Compound; Space group; System; Theory; Remark; Result
amorphous Si3N4 with 4.3 NH2 and 4.3 NH per 100 Å² of surface; -; "reaction Ru(PhEt)(Et-chd) → Ru(PhEt)* + Et-chd (Ru(PhEt)(Et-chd) = (1-ethyl-1,4-cyclohexadiene)(ethylbenzene)ruthenium) at a full inhibitor layer of acetylacetone (enol) (bound by Hacac + NH2* → C5H7O2* + NH3; 3.4 per nm²), lateral cell area: 1.16 nm²"; HSE06-D3(BJ)//r²SCAN+rVV10; "not checked against measurements; crowded by its periodic images; from a constrained structure, not a true saddle; its edge-sharing tetrahedra may be unusually reactive; one patch of a glass that a learned potential made; the slab has a lower form"; activation barrier (from the adsorbed state) 5.72 eV
InGaZnO4 in the amorphous phase; -; "Ga atom (bonded to 5 O; 3.54 Å from the defect) at an O vacancy (charge 0; the missing O was bonded to 1 In, 1 Ga and 1 Zn; nearest metals In at 1.4 Å, Ga at 1.6 Å, Zn at 2.3 Å, Zn at 2.8 Å and Zn at 3.0 Å)"; LAK on r²SCAN geometries; "such values missed their lab check; a learned potential made the glass"; quadrupole coupling C_Q of ⁷¹Ga 21.2 MHz
amorphous SiO2 with 4.1 OH per nm²; -; "reaction O-H* + Mo(PhEt)2 → O-Mo(PhEt)(PhEt·H)* (Mo(PhEt)2 = bis(ethylbenzene)molybdenum) at a full inhibitor layer of (dimethylamino)trimethylsilane (bound by SiMe3(NMe2) + H* → SiC3H9* + C2H7N; 2.8 per nm²), less one molecule per cell,, 1.45 nm² cell"; optB88-vdW//r²SCAN+rVV10; "not checked against measurements; one patch of a glass that a learned potential made; the slab has a lower form"; reaction energy (from the separated reactants to the adsorbed products) -0.36 eV
elementary step CH3NH2* + * → CH3NH* + H* on Mo(111); -; -; rev-vdW-DF2; this method missed its lab check; "activation barrier from the adsorbed reactant 0.76 eV; energy of the transition state relative to the gas-phase reactant -0.50 eV"
elementary step CHCHCCHO* + * → CHCHCCO* + H* on Ru(10-15); -; -; harmonic transition-state theory on optB88-vdW//rev-vdW-DF2; the same calculation in rev-vdW-DF2 missed its lab check on barriers; "log10 of the forward rate constant in s⁻¹ (200 °C) 6.3; log10 of the forward rate constant in s⁻¹ (300 °C) 7.6; log10 of the forward rate constant in s⁻¹ (400 °C) 8.5; log10 of the backward rate constant in s⁻¹ (300 °C, per site at unit coverages) 6.2"
monoclinic HfO2; -; cobalt interstitial (Co_{i}), charge +2, spin 1/2, about Ci symmetry, nucleus: Hf with 7 O at 2.02 to 2.27 Å, 4.69 Å from the atom with the most spin, mean of 2 alike; hybrid DFT (HSE06); -; "net spin on the atom (in its Voronoi cell) 0.002 electrons; net d spin on the atom (in its PAW sphere) 0.002 electrons"
antipolar orthorhombic (Pbca) ZrO2 doped with 6.25 cat.% Ti; -; in-plane lattice fixed to the polar phase's (001) plane at +1% biaxial strain, most stable orientation of this phase, one Zr30Ti2O64 special quasirandom structure; r²SCAN+rVV10; -; "mean Bader charge of Ti 2.35 e; mean Bader charge of Zr 2.69 e; mean Bader charge of O -1.33 e"
unstrained Si0.5Ge0.5(001) with an overlayer of SiO2; -; "O atom (bonded to 2 Si at 1.62 to 1.63 Å with an angle of 148°; 4.8 Å into the amorphous SiO2 from the interface) in a stack"; hybrid DFT (HSE06); "one small model of the interface; the alloy is an ordered stand-in"; intrinsic-atomic-orbital (IAO) charge of O (ground state) -0.92 e
solid Zn(hmds)2; -; molecular solid crystallizing in P21/c, primitive cell containing 4 formula units; PBE0-D4//rev-vdW-DF2; "the same calculation in rev-vdW-DF2 missed its lab check on differences between like compounds; melting and decomposition are ignored; this method overstates metal-organics' vapor pressures, on average over tenfold; a very soft mode may overstate the entropy and pressure"; "log10 of the vapor pressure in Pa (25 °C) 1.5; log10 of the vapor pressure in Pa (75 °C) 3.9; log10 of the vapor pressure in Pa (125 °C) 5.8; sublimation temperature at a vapor pressure of 1 Torr 310 K"
orthorhombic TiSi2; #63; 0.2 at% Ti above stoichiometry; RPBE + transition-state theory with r²SCAN vibrations; "the same calculation in r2SCAN missed its lab check on diffusion in compounds; leaves out a mechanism that could be faster; a lower path may exist"; "Arrhenius activation energy at 300 °C of the net-transport (not tracer) diffusivity of whole formula units (along a) 4.55 eV; log10 of the net-transport (not tracer) diffusivity of whole formula units in cm²/s at 100 °C (along a) -58.1; log10 of the net-transport (not tracer) diffusivity of whole formula units in cm²/s at 300 °C (along a) -36.8; log10 of the net-transport (not tracer) diffusivity of whole formula units in cm²/s at 400 °C (along a) -30.8"
outward diffusion of O at the Rh(110) surface; -; 1.6 O atoms/nm², from its most stable site 2.15 to 4.3 Å deep to that up to 2.15 Å deep; r²SCAN+rVV10 on rescaled rev-vdW-DF2 geometries; -; overall barrier (without zero-point energy) 1.11 eV
cubic Al3Sc; #221; Ge_Sc at the (111) CTB, reflection twin, referenced to its site in the bulk; r²SCAN (VASP); "not checked against measurements; the reference site may not be converged"; "site energy (0.0 Å from the fault's middle, beside 12 Al) -0.169 eV; site energy (2.3 Å from the fault's middle, beside 12 Al) -0.151 eV; site energy (4.7 Å from the fault's middle, beside 12 Al) 0.032 eV"